- self-supporting (110)-cut sheet of orthorhombic HfO2 (polar space group Pmn2_1, No. 31) made up of 5 layers of cations, indexed on a 3.4 × 5.1 × 3.8 Å cell, with 1 HF taken up on each face per 47 Å² cell: r2SCAN+rVV10 (remark: not checked against measurements) mean d(M–O_4c) at the surface 2.19 Å, average Bader charge on surface O atoms bonded to 4 cations -1.35 e, mean metal–ligand bond length of surface OH species attached to 2 metal centres 2.18 Å, mean Bader charge of surface μ_2-OH -0.67 e
- freestanding (100)-oriented antipolar Pbca Hf0.5Zr0.5O2 thin film with a thickness of 6 cation layers, indexed on a 10.0 × 5.2 × 5.1 Å cell, Hf and Zr in alternate planes, with 1 × (O replaced by NH) on each face per 27 Å² cell: r2SCAN+rVV10 (remark: not checked against measurements) mean d(M–O_4c) at the surface 2.19 Å, average Bader charge on surface O atoms bonded to 4 cations -1.35 e
- substrate-free ZrO2 film with a thickness of 5 cation layers, cut parallel to the (111) plane of the polar Pca21 crystal, polar axis c, with 3 NH3 taken up on each face per 46 Å² cell: r2SCAN+rVV10 (remark: not checked against measurements) mean d(M–O_4c) at the P⁻ surface 2.20 Å, mean net atomic charge from Bader analysis for oxygen bonded to 4 cations on the face at the negative end of the polarisation -1.34 e